| Crystal | Space group | Case | Functional | Result |
|---|---|---|---|---|
| La2ZnSi3O10 | No. 2 | - | r²SCAN | energy of formation -3.1 eV/atom |
| vacancy-ordered double perovskite Cs2PdBr6 | Fm-3m | gap: HSE06, wavelength: 589, thickness: 500 | r²SCAN | theoretical Kane energy of the transition across the least direct gap 0.00 eV |
| RaZn2As2 | No. 139 | - | r2SCAN+rVV10 | theoretical band gap 0.1 eV |
| KBaZrNbO6 | No. 216 | - | a learned potential, harmonic, on a structure that the potential relaxed and DFT didn't | lowest optical phonon at Γ (negative if imaginary) by a learned potential 108 cm⁻¹; highest phonon at Γ without the LO shift by a learned potential 865 cm⁻¹; lowest phonon among the waves that double the cell (negative if imaginary) by a learned potential 95 cm⁻¹; most imaginary phonon (negative, or 0 if there is none) by a learned potential 0 cm⁻¹; top of the phonon spectrum by a learned potential 865 cm⁻¹; mean phonon frequency by a learned potential 305 cm⁻¹ |